DFT results

crystal  space group  system  theory  remark  result
TiN  Fm-3m  strained along the (111) plane normal, no lateral cell relaxation  r²SCAN  -  smallest Christoffel matrix eigenvalue ρv² over all directions at 9% tensile strain 113.5 GPa; smallest Christoffel matrix eigenvalue ρv² over all directions at 12% tensile strain 79.7 GPa
(Ba, F) co-doped rutile TiO2 with 1 Ba replacing Ti and 2 F replacing O in 8 formula units  -  lowest-energy config. found, stress = 0, s.g. Imm2, ideal-rutile axes a ≤ b  PBEsol  the same calculation in PBEsol on the r2SCAN+rVV10 structure missed its lab check; the rutile cell is partly reconstructed  clamped-ion permittivity ε∞,a 5.33; electronic dielectric constant ε∞ along b 5.33; optical dielectric constant along the c axis 5.57
B4C  Cm  interstitial Cr  r²SCAN  -  r_min(Cr–C), charge state q = +3 2.03 Å; r_min(Cr–C), charge state q = +2 2.03 Å; r_min(Cr–B), charge state q = 0 1.86 Å; r_min(Cr–B), charge state q = -2 1.91 Å
amorphous InGaZnO_x (In/Ga/Zn molar ratio 1/4/1)  -  O atom (bonded to 1 In and 2 Ga; 2.62 Å from the defect) at interstitial H (charge +1; as a hydroxyl; nearest metals Ga at 2.4 Å, Ga at 2.5 Å, Ga at 2.6 Å, Ga at 2.6 Å and In at 2.7 Å)  LAK on r²SCAN geometries  such values missed their lab check; a learned potential made the glass  ¹⁷O quadrupolar coupling constant C_Q 4.77 MHz
Si-F acid hydrolysis of Si(SiH3)3-F with H3O⁺ (halogen-etched Si cluster model, aqueous)  -  1 further explicit water, etchant at 1 mol/L, direct path with no adduct  r²SCAN-D4/SMD//B3LYP-D4  this method missed its lab check; no saddle was found, so a constrained structure stands in for it; with so few waters the separated reactants lie too high, so the etchant seems too reactive  ΔGTS vs. isolated reactants (Si–O formation + Si–F scission + H transfer, T = 25 °C) 114.4 kJ mol⁻¹
the reaction Ir(EtCp)(chd)* + O* → Ir(cyclo[C(CHCH3)CHCHCHCH])(chd)* + OH* on Ir(111)  -  chd: 1,3-cyclohexadiene  harmonic transition-state theory on r²SCAN+rVV10//rev-vdW-DF2  the same calculation in rev-vdW-DF2 missed its lab check on barriers  lg(kf/s⁻¹) at 200 °C, site-normalised, unit coverages -1.5; lg(kf/s⁻¹) at 300 °C, site-normalised, unit coverages 1.3; lg(kf/s⁻¹) at 400 °C, site-normalised, unit coverages 3.3; log10 of the reverse reaction rate per site in s⁻¹ at unit coverages and 300 °C -24.0
amorphous SiO2 surface carrying 4.1 × 10¹⁴ OH/cm²  -  band of the bend of OH bonded to Si (mixed with the motion of the slab's own bonds; Si-O stretch of OH bonded to Si; the 2nd highest in wavenumber of 3 such; one mode per cell) at the reacting site before the step O-H* + Si(nPr)(OMe)3 → O-Si(nPr)(OMe)2* + MeOH, lateral cell size 1.5 nm²  PBEsol  not checked against measurements; one small patch, and a learned potential made the glass; less sure, as it couples to atoms that were held  absolute IR intensity A per cell (E-field perpendicular to the surface) 58 km/mol
perovskite SrTiO3:Ca (4 Ca_Sr per 8 f.u.)  -  one quasi-random cell, (110) film at 0% biaxial strain, space group Pm  r²SCAN+rVV10  not checked against measurements; the perovskite cell's tilts and polarity may come from its cation order; for one orientation of the dopants  strain-induced energy change ΔE from the zero-stress state 2.1 meV per formula unit